First-principles data

reaction Ni(iPr-dad)2* → Ni(CH3CH(CH3)NCHCHNC(CH3)CH3)(iPr-dad)* + H* on Al/Ni-terminated NiAl(110) precovered with 8.5 H per nm², 1.64 nm² cell, iPr-dad: 1,4-diisopropyl-1,4-diazabutadiene / RPBE//rev-vdW-DF2 (remark: the reactant is unbound in this method, so this means little) / activation barrier from the adsorbed reactant 1.60 eV
reaction Ru(CH2CHCH2)2(cod)* → Ru(CH2CHCH2)2* + cod* on Ru(0001) precovered with 10.1 H per nm², 1.59 nm² cell, cod: 1,5-cyclooctadiene / rev-vdW-DF2 (remark: this method missed its lab check on clean surfaces' barriers; the search may have missed a lower arrangement of the layer; DFT didn't follow the whole path) / activation barrier from the adsorbed reactant 1.76 eV / energy of the transition state relative to the gas-phase reactant 0.51 eV
Mo(PF<sub>3</sub>)<sub>6</sub>* → Mo(PF<sub>3</sub>)<sub>5</sub>* + PF<sub>3</sub>* on NH-precovered Mo(110) (6.8 NH/nm²), 1.75 nm² cell / RPBE//rev-vdW-DF2 (remark: only an estimate, as no saddle converged; the reactant is unbound in this method, so this means little) / activation barrier from the adsorbed reactant 1.78 eV
the reaction AlH3F* → AlH3* + F* on Al/Ru-terminated RuAl(110) / r2SCAN+rVV10//rev-vdW-DF2 (remark: the same calculation in rev-vdW-DF2 missed its lab check; the slab's lower magnetic state isn't used; the top lies below the separated reactants or products) / activation barrier from the adsorbed reactant 0.39 eV
bond cleavage in Ta(CH<sub>3</sub>O)(NH<sub>2</sub>)* yielding Ta(CH<sub>3</sub>O)(NH)* + H* on ε-TaN(10-11) terminated by N atoms / r2SCAN+rVV10//rev-vdW-DF2 (remark: the same calculation in rev-vdW-DF2 missed its lab check; the barrier may be too low, as DFT didn't follow the whole path) / activation barrier from the adsorbed reactant 0.92 eV
O<sub>2</sub>(ads) → 2 O(ads) on acac-covered Rh(211) (1.7 ligands nm⁻²), 1.78 nm² cell, acac: acetylacetonate / r2SCAN+rVV10//rev-vdW-DF2 (remark: the same calculation in rev-vdW-DF2 missed its lab check on clean surfaces' barriers; an adsorbed state may be short-lived; the slab's lower magnetic state isn't used) / activation barrier from the adsorbed reactant 0.28 eV
the reaction Pt(CH3)2(CO)2* → Pt(CH3)2(CO)* + CO* on Pt(111) / rev-vdW-DF2 (remark: this method missed its lab check) / activation barrier from the adsorbed reactant 0.10 eV / energy of the transition state relative to the gas-phase reactant -2.64 eV
reaction Ir(EtCp)(CO)2* → Ir(cyclo[C(CHCH3)CHCHCHCH])(CO)2* + H* on Ir(111) precovered with 1.9 (EtCp) per nm², 1.61 nm² cell / rev-vdW-DF2 (remark: this method missed its lab check on clean surfaces' barriers; an adsorbate's ring lies on the surface, and has nearly left its metal) / activation barrier from the adsorbed reactant 0.47 eV
the reaction MoO(OH)Br2* → MoO2Br2* + H* on Mo/Si-terminated tetragonal MoSi2(110) / optB88-vdW//rev-vdW-DF2 (remark: the same calculation in rev-vdW-DF2 missed its lab check) / activation barrier from the adsorbed reactant 0.88 eV
the reaction Si3H8* → SiH3SiH2* + SiH3* on Ni/Si-terminated NiSi(111) precovered with 1.7 CH2CHCH2 per nm², 1.16 nm² cell / optB88-vdW//rev-vdW-DF2 (remark: the same calculation in rev-vdW-DF2 missed its lab check on clean surfaces' barriers; getting through the layer probably has a higher barrier; the saddle is mainly another motion than the bond's breaking) / activation barrier from the adsorbed reactant 0.48 eV / reverse activation barrier from the separately adsorbed products 1.74 eV / energy of the transition state relative to the gas-phase reactant -0.28 eV / energy of the transition state less that on the clean surface, both relative to the gas -0.42 eV
reaction Ti(C6H6)2* → Ti(cyclo[CCHCHCHCHCH])(C6H6)* + H* on Si/Ti-terminated C54-TiSi2(131) (axes a < b < c) / r2SCAN+rVV10//rev-vdW-DF2 (remark: the same calculation in rev-vdW-DF2 missed its lab check; the barrier may be too low, as DFT didn't follow the whole path) / activation barrier from the adsorbed reactant 0.60 eV / energy of the transition state relative to the gas-phase reactant -0.88 eV
H<sub>2</sub>* → 2 H* on Al-terminated Al<sub>3</sub>Ta(110) with 2.9 I atoms per nm² preadsorbed, 1.4 nm² cell / r2SCAN+rVV10//rev-vdW-DF2 (remark: the same calculation in rev-vdW-DF2 missed its lab check on clean surfaces' barriers; the saddle is mainly another motion than the bond's breaking) / activation barrier from the adsorbed reactant 0.73 eV / reverse activation barrier from the separately adsorbed products 1.36 eV / energy of the transition state relative to the gas-phase reactant 0.68 eV